Compound & System & Theory & Remark & Quadrupole coupling C_Q of ¹¹⁵In [MHz] \\
\hline
low-density amorphous InGaZnO$_{4}$ (5.53 g/cm³) & In atom (bonded to 6 O at 2.10 to 2.26 Å), pristine, quenched model 1 & HSE06 on r2SCAN geometries & such values missed their lab check, which had only other elements; a learned potential made the glass & 193 \\